With PBE0-D3(BJ)//ωB97X-D3(BJ), we obtain for the gas-phase dissociation CClBr2 → CClBr + Br (remark: not checked against measurements) a 0 K bond dissociation energy of 2.49 eV.

Calculations on an O vacancy in a stack of monoclinic HfO2(010) between W(110) electrodes with 5.6 more O per nm² (3.9 Å from the electrode's outer plane at interface 1, in the monoclinic HfO2, at a site bonded to 3 Hf, 9.4×10¹³ per cm²) with DFT-HSE06 (remark: one site in one model) yield a defect-to-electrode electron transfer (Bader charge analysis) of 0.97 and a shortest Hf···Hf distance across the vacancy site of 3.79 Å.

With r²SCAN+rVV10, we obtain for OH adsorbed on hydroxylated bixbyite In2O3(111), with 3.4 bridging OH per nm² (coverage 0.56 per nm², intact) (remark: not checked against measurements; a bond of the surface opens) an adsorption energy E_ads (negative = exothermic) of -1.27 eV.

Calculations on Pt2Si in I4/mmm with RPBE//rev-vdW-DF2 yield an E_f of -0.7 eV per atom. In the lab, Pt2Si (I4/mmm) shows a formation enthalpy of -213 kJ/mol (298 K).

Calculations on bond scission in HCHO* yielding HCO* + H* on hexagonal MoSi2(10-11) terminated by Si atoms with rev-vdW-DF2 yield a length of the breaking C-H bond in the transition state of 1.61 Å, a ν‡ (magnitude of the imaginary frequency, fixed slab) of 997 cm⁻¹, a net Bader charge on the adsorbate in the activated complex of -1.64 e and a ΔE_ZPE‡ for the forward reaction of -0.16 eV.

Calculations on decohesion at a (111) layer of bismuth atoms substituting for aluminum in cubic Al in Fm-3m (bismuth sheet concentration 3.63/nm², equivalent to 1 in every 4 primitive planar cells, neutral supercell, split at an interlayer distance of 2.30 Å) with DFT-r2SCAN (remark: this method missed its lab check; the guests' form in the crystal is probably only metastable) yield a relaxed ΔW_sep per Bi atom (bulk-to-surface E_seg, negative if embrittling) of -2.40 eV and a change in relaxed work of separation ΔW_sep/W_sep,0 relative to the pure crystal of -73.7 %.

Calculations on K(Sn) in cassiterite (SnO2) with DFT-r2SCAN yield a shortest K–O bond length, q = -2 of 2.28 Å, a distance of the K atom from the lattice site, charge -2 of 0.35 Å, a shortest K–O bond length, q = -3 of 2.29 Å and a distance of the K atom from the lattice site, charge -3 of 0.22 Å.

Calculations on NH3-induced splitting of Ga(OH)2(H2O)-OGa(OH)2(H2O) (Ga2O3 model cluster) at its Ga–O bond under aqueous conditions (3 additional explicit water molecules, 1 M etchant, pathway in which the metal first binds the incoming group) with ωB97M-V/SMD//B3LYP-D4 (remark: this method missed its lab check; the change with temperature is unreliable; the metal has fewer neighbors than in many solids, so may react far more easily than its film; the metal may hold too few waters; ωB97M-V's barriers on metals are below measured ones; forms with a further bridge, which can be much lower, were left out) yield a maximum Gibbs energy rise from the reactants or any minimum to a later transition state at 80 °C of 38.5 kJ/mol and a decadic logarithm of the Eyring–Polanyi rate per bond in s⁻¹ at 80 °C with etchant at 1 mol dm⁻³ of 7.2.

With RPBE on PBEsol geometries, we obtain for S on Ir's site at the 1/2⟨110⟩ edge dislocation in Ir in Fm-3m (Burgers vector 1/2⟨110⟩, line along ⟨112⟩, glide plane (111), one defect per 9.4 Å of line) (remark: the same calculation in r2SCAN missed its lab check in other metals) a binding energy to the dislocation (positive = attractive) of 3.10 eV.

With a mean-field microkinetic model on RPBE//rev-vdW-DF2 (worse than guessing on published processes), we obtain for ruthenium thermal ALD on the Ru(10-15) surface by alternating Ru(TMM)(CO)3 and O2 pulses (doses: 10 Pa for 2 s then 100 Pa for 10 s, with 5 s purges, tmm: trimethylenemethane) (remark: this model missed its lab check; every site acts as a step edge in the model; the precursor already loosens a ligand as it lands; the model has no sink for the precursor's carbon, so any that stays limits growth; saturation is unsure, as dense layers rebuild the surface; etching; that may be false, as this functional puts deposition too far uphill; etching may be this functional's error) a net Ru growth per cycle at 300 °C of -180 atoms/nm².

Calculations on SiCl2I2 on the Si-terminated IrSi(011) surface (axes b < a < c) with rev-vdW-DF2 (remark: this method missed its lab check on binding energies) yield a free energy of adsorption with harmonic vibrational contributions at 200 °C and 10 Pa of 0.49 eV, a free energy of adsorption with harmonic vibrational contributions at 300 °C and 10 Pa of 0.74 eV and a free energy of adsorption with harmonic vibrational contributions at 400 °C and 10 Pa of 1.00 eV.

With DFT-HSE06, we obtain for Fe(i) in monoclinic HfO2 in P2_1/c (charge -1, spin 1/2, about C1 symmetry, nucleus: Fe with 4 O at 1.95 to 2.20 Å and 5 Hf at 2.55 to 2.74 Å, part of the defect and with the most spin) a Voronoi spin population of the atom of 1.595 electrons, a s-projected spin magnetization within the atom's PAW sphere of 0.004 electrons, a p contribution to the site's PAW-sphere spin magnetisation of -0.008 electrons and an atomic d spin population ρd (PAW sphere) of 1.613 electrons.